Calculated properties

Zr<sub>3</sub>Si<sub>5</sub> (P-62m, hexagonal)
functional: MS0
calculated bandgap energy: 0.0 eV